Compound  Space group  Case  Theory  Remark  Result  observed
Sc$_{3}$Te$_{2}$Se$_{2}$  C2/m, no. 12  (0 0 1) surface plane, t$_{film}$ = 13.6 Å  MACE-MPA-0 (machine-learned potential)  -  surface energy γ 0.28 J m-2  -
β-NbPt$_{3}$  -  Al substitutional on Pt (Al$_{Pt}$) (site 3 of 4), substitution level 1/24  GGA-PBEsol  -  lattice parameter along the a axis 4.884 Å; unit-cell parameter b 5.505 Å; cell length c 9.332 Å; avg. dopant–NN distance (12 neighbors) 2.785 Å; ΔV/V (per-atom volumes) 0.049 %  -
MnNi$_{5}$  P$\bar{6}$2m, no. 189  (10$\bar{1}$0) surface plane, t$_{film}$ = 14.8 Å  HSE06  doubtful  vacuum work function 4.01 eV  -
In$_{2}$Ga$_{3}$Al$_{2}$Sb$_{7}$  Imm2, no. 44  neutral Sb vacancy defect (Vac$_{Sb}$) (site 3 of 7), supercell size: 28 atoms  r²SCAN  -  average outward breathing displacement of the defect's nearest neighbours -0.251 Å; largest host-atom relaxation distance 1.161 Å  -
Zr$_{3}$Ti$_{2}$Ir$_{3}$  P6$_{3}$/mcm, no. 193  Fe substitutional on Ir (Fe$_{Ir}$), Fe doping level: 8.33%  LDA  -  average DOS within approximately ±0.4 eV of the Fermi level 1.011 states/eV per atom  -
LiIr$_{2}$AgO$_{6}$  R3, no. 146  neutral Li vacancy defect (Vac$_{Li}$), 40-atom supercell, referenced to the pure elements  LDA  doubtful: it includes the strain energy of another functional's geometry  formation enthalpy 4.20 eV  -
LiC$_{2}$HO$_{2}$  P$\bar{1}$, no. 2  As substitutional on O (As$_{O}$) (site 2 of 2), substitution level 1/16  TASK  -  net magnetic moment of the simulation cell (spin only) 0.999 Bohr magnetons; max. atomic spin moment m$_{s}$ 0.497 Bohr magnetons  -
Sr$_{2}$Ag$_{2}$Ga  C2/c, no. 15  (1 0 0) surface plane, t$_{film}$ = 10.0 Å  r²SCAN  -  mean nearest-neighbour (NN) spacing 2.910 Å; slab thickness d between the centres of the outermost atoms 8.319 Å; smallest interatomic separation 2.689 Å  -
PbCd$_{3}$Se$_{3}$Te  Pmm2, no. 25  I substitutional on Te (I$_{Te}$), substitution level 1/4  r2SCAN+SOC  doubtful: it includes the strain energy of another functional's geometry  substitution energy E$_{sub}$ 0.80 eV  -
TaW$_{8}$Mo$_{3}$  C2/m, no. 12  neutral Ta-on-Mo antisite (Ta$_{Mo}$) (next to 2 Mo and 6 W), 36-atom supercell, referenced to the pure elements  GAM  doubtful: it includes the strain energy of another functional's geometry  formation enthalpy -0.37 eV  -
aluminium antimonide  P4$_{2}$/mnm, no. 136  (1 0 0) surface plane, t$_{film}$ = 11.2 Å  SOGGA  -  IP 4.91 eV  AlSb (phase not stated): ionisation energy 5.22 eV (photothreshold)
Ga2GeO5  Cmcm  -  HSE06  -  computed band gap E$_{g}$ 4.49 eV  -